Calculated properties

Task: estimate the DFT (r2SCAN) result for ZrNTe in R-3m, #166.
Answer: energy of formation -1.3 eV/atom

Q: What does r²SCAN+rVV10 give for the V_Te^{0} defect in CuZnTaTe4 in I222, #23 (Te-rich)?
A: The defect formation energy is 3.0 eV.

Task: estimate the DFT (r2SCAN) result for the (100) surface of Ni4TlPb4Bi8 in P21 (no spin).
Answer: surface energy 0.2 J/m2

Q: What does DFT (r2SCAN) give for the (105) surface of Fe2Co3Pd5 in P4/mmm, #123?
A: The surface energy is 2.0 J/m2.

Q: What does hybrid DFT (HSE06) give for Cs2LiPO4 in Cmc21?
A: The calculated least direct gap is 6.30 eV.

Task: estimate the DFT (r2SCAN) result for CaFe2Al3 in P6/mmm, #191.
Answer: shear modulus 64 GPa and Young's modulus 154 GPa

Q: What does r²SCAN+rVV10 give for β-MgCl2 in P-3m1?
A: The density is 2.39 g/cm³, the energy above competing phases is -1445 meV/atom and the cohesive energy is 3.71 eV/atom.
Measurements on MgCl2 (R-3m) find a density of 2.3 g/cm³ (298 K) and a cohesive energy of 256.9 kcal/mol.

Q: What does DFT (r2SCAN) give for the (100) surface of MoZn4In7Sn4Sb15Br in P1, #1?
A: The surface energy is 0.4 J/m2.

Q: What does DFT (r2SCAN) give for Nb4O5N3 in Pmm2, #25?
A: The net moment is 0.0 μB/atom.

Task: estimate the RPBE result for the (110) surface of Rh2ZnIn in Fm-3m, #225.
Answer: adsorption energy of H by RPBE -0.41 eV

Task: estimate the hybrid DFT (HSE06) result for LiSiB6 in Imma.
Answer: calculated band gap 2.1 eV

Q: What does DFT (r2SCAN) give for Cu2Al2TeS3 in C2, #5?
A: The volume is 20 Å³/atom.

Task: estimate the DFT (r2SCAN) result for Sr4ThC9 in Im-3m, #229.
Answer: bulk modulus 98 GPa

Q: What does hybrid DFT (HSE06) give for Y2Hf3N6 in C2/m, #12?
A: The calculated band gap is 1.4 eV.

Q: What does DFT (r2SCAN) give for NbVB2 in Cmcm, #63?
A: The bulk modulus is 277 GPa.

Q: What does DFT (r2SCAN) give for Cu3S2 in R-3m, #166?
A: The net moment is 0.0 μB/atom.

Task: estimate the G0W0@r²SCAN result for Hf3ZrO8 in P-1, #2.
Answer: calculated band gap by G0W0 6.01 eV

Q: What does hybrid DFT (HSE06) give for TiSn2O4 in P42/mbc?
A: The net moment is 0.0 μB/atom.

Q: What does HSEsol give for Pb7PdAl16Se16S16 in C2?
A: The volume is 24 Å³/atom.

Task: estimate the DFT (r2SCAN) result for Li3PaO4 in Pm-3n, #223.
Answer: density 6.61 g/cm³, energy above competing phases 233 meV/atom and cohesive energy 5.47 eV/atom

Task: estimate the DFT (r2SCAN) result for the (001) surface of nickelphosphide (Ni3P) (no spin).
Answer: work function 5.0 eV

Q: What does hybrid DFT (HSE06) give for Sn2Nb2O7 in C2/m, #12?
A: The energy of formation is -2.1 eV/atom.

Q: What does r²SCAN+U give for Y2Mo2O7 in I4_1/a, #88?
A: The density is 5.86 g/cm³ and the energy above competing phases is -27 meV/atom.

Task: estimate the DFT (r2SCAN) result for the H_i defect in Ir3CuBe4 in Im-3m, #229.
Answer: change of the cell's net moment with one H atom added 0.00 μB